First-principles data

Crystal & System & Method & Remark & Arrhenius activation energy of the reaction from the adsorbed state (250 °C) [eV] & Log10 of the rate constant of the reaction from the adsorbed state in s⁻¹ (250 °C) & Log10 of the reaction probability per collision (250 °C) \\
\hline
disordered RuO$_2$/Ru(0001) with 3.8 OH nm⁻², a stand-in for ruthenium's native oxide & reaction O-H* + HfCl4 → O-HfCl3* + HCl at a full inhibitor layer of acetic acid (bound by AcOH + OH* → C2H3O2* + H2O; 3.8 per nm²), less one molecule per cell,, A = 1.57 nm², P = 10 Pa & transition-state theory on optB88-vdW//r2SCAN+rVV10 & not checked against measurements; from a constrained structure, not a true saddle; its electronic state is in doubt; one patch of a glass that a learned potential made; the reference layer relaxed to a lower form; the true top may be higher; with estimated vibrations & 0.52 & 8.1 & 0.0 \\